Calculated properties

formula & space group & case & method & remark & result & measured \\
\hline
BiLa$_{4}$Te$_{3}$ & I4/mmm & - & r2SCAN & - & density 6.82 g/cm³; energy above competing phases 0 meV/atom; cohesive energy 4.82 eV/atom; states at Fermi level 0.59 per eV per atom & - \\
Ti$_{24}$Hf$_{12}$C$_{35}$S & Pmmm & without spin polarization & r2SCAN & - & volume 11 Å³/atom & - \\
GaLiPo$_{2}$ & I-42d & - & G0W0@r2SCAN (with r2SCAN's spin-orbit coupling added) & - & theoretical least direct gap by G0W0 with spin-orbit coupling 0.88 eV; theoretical excess of the least direct gap over the band gap by G0W0 with spin-orbit coupling 0.00 eV & - \\
HePd$_{28}$Au$_{20}$ & P4/mmm & without spin polarization & r2SCAN & - & volume 16 Å³/atom & - \\
PdIr$_{7}$Co$_{24}$Sc$_{16}$ & C2/m & - & r2SCAN & - & shear modulus 58 GPa; Young's modulus 155 GPa & - \\
Ti4NbC4 & I4/m & - & r2SCAN & - & net moment 0.0 μB/atom & - \\
2H-WSe$_{2}$ & - & start: r²SCAN & G0W0@r2SCAN & - & least direct gap by G0W0 from r2SCAN 1.93 eV; excess of the least direct gap over the band gap by G0W0 from r2SCAN 0.46 eV & smallest direct gap = 1.71 eV (2H, 77 K, A exciton transition energy, exciton binding not added) \\
Nb$_{36}$PbSr$_{5}$O$_{96}$ & Pm & - & r2SCAN & - & energy of formation -2.9 eV/atom & - \\
SnHgCu$_{2}$Te$_{3}$S & Cm & - & r2SCAN+rVV10 & - & energy of formation -0.2 eV/atom & - \\
Sr$_{7}$CrZr$_{8}$B$_{16}$O$_{48}$ & P-1 & - & r2SCAN0 & the magnetic order is undecided & net moment 0.1 μB/atom & - \\
zinc-blende LiF & F-43m & - & TDDFT on the F centre (PBE0, in an embedded cluster) & - & mean energy of the F centre's absorption band by TDDFT 4.39 eV; photon energy of the lowest part of the F centre's band by TDDFT 4.39 eV; splitting of the F centre's band by TDDFT 0.00 eV & - \\
wurtzite ZnS & P6$_{3}$mc & - & HSE06 & - & energy of formation -1.0 eV/atom & ZnS (sphalerite, F-43m): formation enthalpy = -206 kJ/mol (298 K) \\